Co substituting for Si at the (110) twin boundary in MnP-type NiSi (one solute atom per 0.68 nm²) was studied in GGA-PBEsol (remark: not checked against measurements), where its segregation energy from a substitutional site in bulk NiSi (negative if bound) (most stable site) equals -1.12 eV.